First-principles data

- gas-phase NbHF4 + SiH4 ligand-exchange product complex before dissociation into NbH2F3 and SiH3F, singlet state: ωB97X-D3(BJ) scissile Nb–F bond distance 2.36 angstrom, MBO(Nb–F) for the bond broken during the reaction 0.16, scissile Si–H bond distance 2.68 angstrom, MBO(Si–H) for the bond broken during the reaction 0.02, d(Nb–H) for the bond formed by the reaction 1.75 angstrom, Mayer bond order of the Nb–H bond formed in the reaction 0.94